{"formula": "(10-11) ScVO3 surface", "sg": "R-3", "case": "film 8.5 angstroms in thickness", "xc": "DFT-HSE06", "theoretical band gap Eg [eV]": 2.57}
{"formula": "CuHfNS", "sg": "R-3m", "case": "(11-20) surface, 5.4 Å film", "xc": "DFT-r2SCAN", "theoretical band gap Eg [eV]": 0.66}